Calculations on Pt(PF3)3 + N2O → PtO(PF3)3 + N2 (O transfer, gas phase) with r2SCAN-D4//ωB97X-D3(BJ) (remark: the same calculation in ωB97M-V missed its lab check on transition metals' reaction enthalpies; a species has a lower, rearranged form; strong spin-orbit coupling is left out; a species is a high-lying triplet, not what would really form) yield a reaction enthalpy at 298 K of 78.4 kJ/mol.
With HSE06-D3(BJ)//r2SCAN+rVV10, we obtain for the etch reaction LaF3(s) + 3 CF3COOH(g) → La(CF3COO)3(g) + 3 HF(g) of LaF3 (bulk) (space group P-3c1) (remark: only r2SCAN+rVV10 has a lab check's verdict) an overall reaction energy per atom removed of 3.97 eV.
With GGA-PBEsol, we obtain for an SnS-type monolayer of SnGeTe2 (Ge and Te above, Sn and Te below) (in a form with no polar shift, on its own relaxed lattice) (remark: not checked against measurements) an energy relative to the polar form of 18.63 meV per 4-atom cell.
With LAK on r2SCAN geometries, we obtain for a Zn atom (bonded to 4 O at 1.86 to 2.25 Å) in amorphous 1:3:6 indium-gallium-zinc oxide (sample 8, generated by quenching, no defect introduced) (remark: such values missed their lab check; a learned potential made the glass; the sign means little, as η is near 1) a quadrupole coupling C_Q of ⁶⁷Zn of 34.9 MHz.
Calculations on the band of the in-plane vibration of H bonded to three Mo (the lower in wavenumber of 2 such; one mode per cell) at the reacting site after the step C5H5* → C5H4* + H* (earlier: Cp is adsorbed alone) on bare Mo(110) surface (slab model with a cell area of 1.1 nm²) with rev-vdW-DF2 (remark: such values missed their lab check in r2SCAN+rVV10; the product may have lower forms) yield a harmonic wavenumber of 768 cm-1.
Calculations on a single Ti adatom at an A step (with a square microfacet) of Hf(0001) with r2SCAN+rVV10 (remark: the slab's magnetism may be an artefact) yield an energy at the step's foot relative to the terrace of -0.613 eV.
Calculations on Pt incorporated on the Ga sublattice in zincblende gallium arsenide (space group F-43m) (charge +1, spin 1, about Cs symmetry, nucleus: Pt with 4 As at 2.42 to 2.44 Å, part of the defect and with the most spin) with DD-PBE0 on HSE06 geometries (remark: transition-metal guests' couplings missed their lab check; the ground state is unsure; sensitive to the k-mesh; much of the isotropic part may be the PAW potential's error; the orbital term is left out, and may be large) yield an isotropic ¹⁹⁵Pt hyperfine coupling a of -332 MHz.
With r2SCAN+rVV10//rev-vdW-DF2, we obtain for SiH3CH3* → CH3* + SiH3* on Cl-precovered, Si-terminated NiSi2(111) (9.5 Cl/nm²) (periodic surface cell of 1.15 square nanometres) (remark: the same calculation in rev-vdW-DF2 missed its lab check on clean surfaces' barriers; the barrier may be too high, as the path starts above the reactants' lowest state; the surface itself rearranges; the layer rearranges into a higher form than its reference, and a lower one may exist) an energy of the transition state relative to the gas-phase reactant of 3.12 eV and an energy of the transition state less that on the clean surface, both relative to the gas of 1.82 eV.
With r2SCAN+rVV10, we obtain for a loss peak (mostly the O-H stretch of hydrogen-bonded OH bonded to Si; the 2nd highest in wavenumber of 3 such) in the infrared difference spectrum (after less before, reacting groups only, field normal to the surface, 20 cm-1 line width) of the step Si-O-H* + HfCl4 → Si-O-HfCl3* + HCl (earlier: SiCl4 binds at O-H and loses Cl as HCl, then H2O replaces the grafted group's Cl with OH, releasing HCl (three times)) on α-cristobalite SiO2(101) surface with 4.9 single silanol groups per nm² (slab model with a cell area of 1.6 nm²) (remark: not checked against measurements; the product may have lower forms) an infrared intensity lost (per cell, as that of one line of the same height) of 83 km/mol.
Calculations on Hf on Si's site next to Si on N's site in beta-Si3N4 (space group P63/m) (charge 0, spin 1/2, on the N site with 3 Si at a mean 1.74 Å, about C1 symmetry, nucleus: N with 3 Si at 1.71 to 1.72 Å, 3.87 Å from the atom with the most spin) with HSE yield a principal ¹⁴N hyperfine value (smallest in size) of 11.5 MHz, a principal ¹⁴N hyperfine value (middle in size) of 11.7 MHz, a principal ¹⁴N hyperfine value (largest in size) of 15.2 MHz and a core-polarization part of the isotropic ¹⁴N hyperfine coupling of -0.86 MHz.
With HSE06 + transition-state theory with a kT/h prefactor, we obtain for an intact C–O bond near the interface between SiO2 and 4H-SiC(1-100) (0.4 Å into the amorphous SiO2 from interface 1, total charge 0, reaction: C-O + H2O → C-OH + H-O) (remark: one path at one site in one model; may include a change elsewhere in the stack; more than one step, with one saddle converged; the products have a lower arrangement; not checked against measurements) a log10 of the zero-point-corrected reverse rate per second (at 125 °C) of -6.5 and a log10 of the zero-point-corrected reverse rate per second (at 400 °C) of 1.6.
Calculations on the etch step (*GeH)(*Si)2Si(OH) + HF(g) + H2O(g) → (*GeH)(*Si)2SiF + H2O(g) + H2O(g) (HF replacing OH, with H2O as the proton's relay) on OH/H-terminated Si0.5Ge0.5(100) (OH on Si and H on Ge in each dimer, alternating sides of the row) (reacting Si initially bonded to O (1.66 Å), Si (2.35 Å), Si (2.36 Å) and Ge (2.47 Å), breaking the 1.66 Å bond, cell area 1.22 nm²) with rev-vdW-DF2//r2SCAN+rVV10 (remark: not checked against measurements; one random arrangement of the alloy) yield a co-adsorption energy of both molecules before reaction (negative if bound) of -1.29 eV, a reaction energy (from the separated reactants to the separated products) of -0.37 eV, a reaction energy (from the separated reactants to the adsorbed products, before desorption) of -1.20 eV and a desorption energy of both gaseous products of 0.83 eV.
Calculations on an O atom (bonded to 3 In and 1 Zn; 2.97 Å from the defect) at an O vacancy (charge 0; the missing O was bonded to 2 In and 1 Ga; nearest metals In at 1.4 Å, Ga at 1.8 Å, In at 2.9 Å, In at 3.3 Å and Zn at 3.5 Å) in amorphous 3:1:1 indium-gallium-zinc oxide with r²SCAN (remark: not checked against measurements; a learned potential made the glass; includes a lasting rearrangement of the glass; with the core hole its sign may differ) yield an initial-state O 1s binding-energy shift (relative to its element's mean in the defect-free film) of 0.15 eV and an initial-state O 1s binding-energy shift (relative to the same atom without the defect) of 0.20 eV.
Calculations on an ordered monolayer of C6H6O (R-OH → RO* + H*, R = phenyl, H* on a surface anion) on bare La2O3(0001) in its hexagonal polymorph with r2SCAN+rVV10 on rev-vdW-DF2 geometries (remark: this kind of calculation missed its lab check; at one density or more, includes a rearrangement of the surface) yield a packing density with the lowest energy per molecule (out of 2.99, 3.74 and 4.99) of 3.74 molecules/nm².
Calculations on Mn incorporated on the Ga sublattice in β-gallium oxide (space group C2/m) (octahedrally coordinated Ga site, +1 charge state, spin with 3 unpaired electrons, without carrier scattering, 1e20 cm⁻³ defects) with HSE06 (partly with r2SCAN force constants) + T-matrix and Boltzmann transport (remark: the same calculation in r2SCAN missed its lab check on dopants that give free carriers; leaves out scattering by the defect's spin or reorientation) yield a mean phonon-defect scattering rate from the mass change alone (1.5 THz) of 0.019 ns⁻¹, a mean phonon-defect scattering rate from the mass change alone (2 THz) of 0.070 ns⁻¹, a mean phonon-defect scattering rate from the mass change alone (3 THz) of 0.36 ns⁻¹, a mean phonon-defect scattering rate from the mass change alone (4 THz) of 3.1 ns⁻¹ and a mean phonon-defect scattering rate from the mass change alone (6 THz) of 5.7 ns⁻¹.
With r2SCAN+rVV10//rev-vdW-DF2, we obtain for the surface reaction CH3OH_ads → CH2OH_ads + H_ads on Ir(211) with 9.1 × 10¹⁴ cm⁻² of preadsorbed CO (periodic surface cell of 1.09 square nanometres) (remark: not checked against measurements; the layer rearranges into a higher form than its reference, and a lower one may exist) a reaction energy (each species adsorbed separately) of 0.17 eV.